Calculated properties

GFN1-xTB (tight binding) gives brookite titanium dioxide [No. 61] (remark: doubtful) a conduction-band effective mass of 2.81 mₑ. As measured, TiO2 (anatase, I41/amd) has an electron mass of 1 m_e (single crystal).